- near-interface O vacancy in SiO2/Si(111), layer: amorphous SiO2, distance from interface 2: 5.6 Å, bonded atoms: 2 Si: TASK (remark: one site in one model; shallow levels aren't counted) stable defect charge state q from VBM to CBM of Si 0.00 e